Simulation summary

With r²SCAN, we obtain for AlP (F-43m) with S on 6.25% of the P sites (1.5×10²¹ cm⁻³) (periodic array of neutral dopants, at the undoped r2SCAN lattice, no spin-orbit coupling) (remark: the same calculation in HSE06 missed its lab check) a Fermi level above the valence band edge of 2.487 eV, an optical effective mass of the electrons of 0.455 m_e and a unscreened plasma energy of 2.15 eV.